DFT results

formula & system & theory & remark & result \\
\hline
the aqueous cleavage of the In-As bond of In(OH)2(H2O)-AsH2 (a cluster model of InAs) by OH⁻ & no further explicit waters, etchant at 1 mol/L, hydrolysis & PBE0-D3(BJ)/SMD//B3LYP-D4 & this method missed its lab check; includes the metal's uptake of water; the metal may hold too few waters; with so few waters the separated reactants lie too high, so the etchant seems too reactive & Gibbs free energy of the reactant complex relative to the separated reactants at 25 °C -77.3 kJ/mol; Gibbs free energy of the first transition state (In-O bond formation and In-As bond cleavage) relative to the separated reactants at 25 °C 28.0 kJ/mol; intermediate Gibbs energy measured from the separated reactants, with the bond broken and no new group other than water on the metal, 25 °C 25.4 kJ/mol; Gibbs free energy change from the isolated reactants to the second transition state (hydrogen transfer) at 25 °C 24.3 kJ/mol; relative free energy of the product complex (PC) at 25 °C, with the sum of the isolated reactants set to zero -22.0 kJ/mol \\
the aqueous cleavage of the Si-F bond of Si(SiH3)3-F (a cluster model of silicon after a halogen's etch) by water & 1 further explicit water, in pure water, direct path with no adduct & LC-ωPBE-D3(BJ)/SMD//B3LYP-D4 & this method missed its lab check & Gibbs free energy of the reactant complex relative to the separated reactants at 25 °C 18.0 kJ/mol; relative Gibbs energy of the TS at 25 °C (Si-O formation, Si-F cleavage and 2 H transfers, separated reactants = 0) 101.9 kJ/mol; relative free energy of the product complex (PC) at 25 °C, with the sum of the isolated reactants set to zero 28.4 kJ/mol \\
aqueous cleavage of the Si-O bond of Si(OSi(OH)3)F2-OSi(OH)3 (a cluster model of SiO2) by H3PO4 & with 3 extra explicit water molecules and 1 M etchant, via an associative route & PBE0-D3(BJ)/SMD//B3LYP-D4 & this method missed its lab check & Gibbs free energy of the reactant complex relative to the separated reactants at 25 °C 11.6 kJ/mol; ΔG of the adduct intermediate with respect to the separate reactants at 25 °C 7.5 kJ/mol \\
HF2⁻ attack on an Al(OH)F(H2O)-OAl(OH)2(H2O) cluster representing Al2O3 with Al–O bond rupture in aqueous medium & explicit solvation by 3 further H2O, 1 mol dm⁻³ etchant, mechanism in which the metal first coordinates the new ligand & PBE0-D3(BJ)/SMD//B3LYP-D4 & this method missed its lab check; includes the metal's uptake of water; the metal may hold too few waters; forms with a further bridge, which can be much lower, were left out & Gibbs free energy of the reactant complex relative to the separated reactants at 25 °C -20.0 kJ/mol; ΔG_TS1 relative to the sum of the isolated reactants (Al–F bond making, T = 25 °C) 8.5 kJ/mol \\